Calculated properties

[r2SCAN meta-GGA] RbBa2Pt8 (Cm), (111) surface: surface energy = 1.09 J/m2
[r2SCAN meta-GGA] Ni₁₆Mo₆As₇ (Fm3̄m), (110) face, no spin: surface energy = 1.64 J/m2
[r2SCAN meta-GGA] Ta₄TiAlInLa₄O₂₀ (P1̄), (001) face (remark: may be polar): surface energy = 0.35 J/m2
[r2SCAN meta-GGA] Au₂As₃ (C2/m): modulus of rigidity (G) = 24 GPa, elastic modulus = 64 GPa